{"compound": "InAuS3", "space_group": "C2/c, monoclinic", "system": "+2.4% (100) biaxial strain, out-of-plane dimension fixed", "method": "HSE06@PBE", "computed energy gap [eV]": 1.32}